Calculations on holes in monoclinic BiSbTe3 (P2/m) with r2SCAN with spin–orbit coupling (remark: The undoped crystal's own electrons and holes change the coefficient by 10 μV/K or more up to 10¹⁹ per cm³ at 300 K, up to 10²⁰ at 600 K and up to 10²⁰ at 900 K, and the second set's often at heavier doping and lower temperature too. Those values hang on the gap, and on giving electrons and holes the same relaxation time. r2SCAN usually makes a gap too narrow. HSE06 gives these bands a gap of 0.12 eV) yield a S (300 K, doping 1e+21 cm⁻³) of 33 μV/K.

With HSE06 with spin–orbit coupling, we obtain for holes in Rb2PbCl6 (Fm-3m) a S (300 K, doping 1e+18 cm⁻³) of 733 μV/K, a S (300 K, doping 1e+19 cm⁻³) of 535 μV/K, a S (300 K, doping 1e+20 cm⁻³) of 340 μV/K and a S (300 K, doping 1e+21 cm⁻³) of 163 μV/K.

Calculations on n-type conduction in orthorhombic MgHf2O5 (Cmcm) with HSE06 with spin–orbit coupling yield a (S²σ/τ)_max at room temperature of 6.4 ×10¹⁰ W/(m K² s) and a (S²σ/τ)_max at T = 600 K of 18 ×10¹⁰ W/(m K² s).

With r2SCAN with HSE06 band edges, we obtain for W on Nb's site in monoclinic AlNbO4 (C2/m) (in the growth that favours it most) a defect formation energy ΔHD,q (q = +1, EF = EV) of -2.75 eV and a defect formation energy ΔHD,q (q = 0, EF = EV) of 0.80 eV.

With HSE06 hybrid DFT, we obtain for the N_S defect in orthorhombic Cu2SiSeS2 (Imm2) a transition level ε(−1/0) measured from the VBM of 0.29 eV and a transition level ε(−1/0) measured down from the CBM of 0.97 eV.

Calculations on the Cu_Hf defect in a-Al2HfO5 with HSE06 hybrid DFT (remark: this method missed its lab check; a learned potential made the glass) yield a SD of vertical charge transition level from E_VBM across defect sites (q: 0 → -1) of 0.40 eV.

Calculations on tetragonal ZrCuGeAs (P4/nmm) with r2SCAN with spin–orbit coupling (remark: The undoped crystal's own electrons and holes change the coefficient by 10 μV/K or more up to 10²¹ per cm³ at 300 K, up to 10²¹ at 600 K and up to 10²¹ at 900 K, and the second set's often at heavier doping and lower temperature too. Those values, of which some even have their sign reversed, hang on the overlap, and on giving electrons and holes the same relaxation time. r2SCAN can close a real gap) yield an undoped thermopower S at room temperature with relaxation time inversely proportional to the DOS of 3 μV/K and an undoped thermopower S at 600 K with relaxation time inversely proportional to the DOS of 6 μV/K.

With r2SCAN+rVV10 with HSE06 band edges, we obtain for the Se_i defect in monoclinic Sr6SeS5 (C2/m) (in the growth that favours it most) a defect formation enthalpy with the Fermi energy at midgap of 1.62 eV.

Calculations on tetragonal ordered Cu2Cd0.5Zn0.5SnS4 (P-42m) with r2SCAN meta-GGA yield a hole polaron effective mass of 0.83 m0.

Calculations on F on O's site in Ba2Ti4O9F2 (C2/m) (site 4i at 0.12 0 0.35, in the growth that favours it most) with r2SCAN with HSE06 band edges (remark: further charges may be stable) yield a defect formation energy ΔHD,q (q = 0, EF = EV) of 0.15 eV.

With r2SCAN with spin–orbit coupling, we obtain for tetragonal MoCrPt6 (P4/mmm) a molybdenum orbital moment m_orb for S ∥ c of 0.033 Bohr magnetons, an orbital moment μL of Mo with magnetisation parallel to [110] of 0.029 Bohr magnetons and an orbital moment μL of Cr with magnetisation parallel to [110] of 0.079 Bohr magnetons.

With r2SCAN with spin–orbit coupling, we obtain for trigonal Gd2CF2 (P-3m1) a Gd orbital moment for magnetization along [0.07 0.14 1] of 0.015 Bohr magnetons and an orbital moment per Gd atom (M ∥ a) of 0.013 Bohr magnetons.

With r2SCAN with spin–orbit coupling, we obtain for tetragonal CoRhGa2 (P4/mmm) an anisotropy constant K of 0.25 MJ/m³ and a magnetocrystalline anisotropy energy of 0.079 meV per magnetic atom.

Calculations on the Si_Al defect in cubic YAlF6 (Fm-3m) (in the growth that favours it most) with r2SCAN with HSE06 band edges yield a defect formation energy ΔHD,q (q = +1, EF = EV) of -5.79 eV and a defect formation energy ΔHD,q (q = -1, EF = EV) of 10.58 eV.

Calculations on the Mössbauer signal from 189Os nuclei in trigonal PbCoOsO6 (P312) with r2SCAN meta-GGA yield an e²qQ for Os of -10.16 mm/s, a principal EFG component Vzz at the Os site of -14.3 ×10²¹ V/m² and an EFG asymmetry parameter η at the Os site of 0.00.

With r2SCAN+rVV10 with HSE06 band edges, we obtain for Bi2GeTe4 (0001) (R-3m) grown on Li2O (111) (Fm-3m) (remark: this method missed its lab check) a ΔEv (Bi2GeTe4 relative to Li2O) of 0.39 eV and a ΔEc (Bi2GeTe4 relative to Li2O) of -6.17 eV.

Calculations on the Ca_i defect in trigonal SrCa2O3 (P-3m1) (in the growth that favours it most) with r2SCAN with HSE06 band edges (remark: further charges may be stable) yield a defect formation enthalpy with the Fermi energy at midgap of 2.82 eV.

Calculations on amorphous Al0.8Be0.2O1.4 on 4H-SiC with r2SCAN with hybrid band edges (remark: a learned potential made the glass; this method failed a lab check: barrier for electrons) yield an electron injection barrier of 1.076 eV.

With r2SCAN with HSE06 band edges, we obtain for the Ir_Zn defect in rhombohedral ZnInGaO4 (indium gallium zinc oxide) (R3m) (remark: further charges may be stable) a zero-phonon line for hole capture in charge state +2 of 1.51 eV, a relaxation energy for hole capture in charge state +2 of 0.93 eV, an average phonon energy for hole capture in charge state +2 of 55 meV, a HR factor S, lower limit (h⁺ capture, charge state +2) of 16.8 and a ΔEb (classical, nonradiative hole capture, q = +2) of 0.09 eV.

Calculations on AgNiPdO4 (Imma) with r2SCAN meta-GGA yield a magnon stiffness of 262 meV Å² and an A_exch of 1.3 pJ/m.

Calculations on the Mössbauer signal from 197Au nuclei in tetragonal Na2Au (I4/mcm) with r2SCAN meta-GGA yield a gold quadrupole splitting Δ of -3.25 mm/s, a principal EFG component Vzz at the Au site of -30.6 ×10²¹ V/m² and an EFG asymmetry parameter η at the Au site of 0.00.

Calculations on trigonal AgCrMo2O8 (P-3m1) with r2SCAN with spin–orbit coupling yield an anisotropy constant K of 0.11 MJ/m³ and a magnetocrystalline anisotropy energy of 0.12 meV per magnetic atom.

Calculations on the Co_Al defect in tetragonal AgCd2AlO4 (I-42m) (in equilibrium with the phases into which the crystal would decompose) with r2SCAN with HSE06 band edges yield a defect formation enthalpy with the Fermi energy at midgap of 0.39 eV.

With r2SCAN meta-GGA, we obtain for tetragonal ScNi2Pt (P4/mmm) a principal EFG component Vzz at the Pt site of -14.8 ×10²¹ V/m² and an EFG asymmetry parameter η at the Pt site of 0.00.

With r2SCAN with spin–orbit coupling, we obtain for electrons in Sn4GeTe4Se (R3m) (remark: The undoped crystal's own electrons and holes change the coefficient by 10 μV/K or more up to 10¹⁸ per cm³ at 300 K, up to 10¹⁹ at 600 K and up to 10²⁰ at 900 K, and the second set's often at heavier doping and lower temperature too. Those values hang on the gap, and on giving electrons and holes the same relaxation time. r2SCAN usually makes a gap too narrow. HSE06 gives these bands a gap of 0.17 eV) a S (300 K, doping 1e+21 cm⁻³) of -46 μV/K.

With r2SCAN meta-GGA, we obtain for rhombohedral LiOsO3 (lithium osmate) (R-3c) an abs(CQ) for Os of 62.1 MHz and a maximum osmium nuclear quadrupole resonance (NQR) frequency of 31.1 MHz.

Calculations on tetragonal SrLa2Zn (P4mm) with r2SCAN meta-GGA yield an abs(CQ) for Zn of 2.46 MHz and a maximum zinc nuclear quadrupole resonance (NQR) frequency of 0.737 MHz.

With r2SCAN+U+rVV10, we obtain for Cs2CuHgBr6 (I4/mmm) a principal EFG component Vzz at the Hg site of -39.4 ×10²¹ V/m², an EFG asymmetry parameter η at the Hg site of 0.00, an abs(CQ) for Hg of 368 MHz and a maximum mercury nuclear quadrupole resonance (NQR) frequency of 184 MHz.

Calculations on rhombohedral La3Pd8Au (R3m) with r2SCAN meta-GGA yield a principal EFG component Vzz at the Au site of -5.38 ×10²¹ V/m², an EFG asymmetry parameter η at the Au site of 0.00, an abs(CQ) for Au of 71.2 MHz and a maximum gold nuclear quadrupole resonance (NQR) frequency of 35.6 MHz.

With r2SCAN with spin–orbit coupling, we obtain for tetragonal Hf2NbFe (P4/mmm) an anisotropy constant K of 1.00 MJ/m³ and a magnetocrystalline anisotropy energy of 0.45 meV per magnetic atom.

Calculations on tetragonal V4Cr3Fe (P4/mmm) with r2SCAN meta-GGA yield a magnon stiffness of 4660 meV Å² and an A_exch of 26 pJ/m.

Calculations on BaAuSb2 (Cmcm) with r2SCAN+rVV10 yield a principal EFG component Vzz at the Au site of 6.50 ×10²¹ V/m² and an EFG asymmetry parameter η at the Au site of 0.17.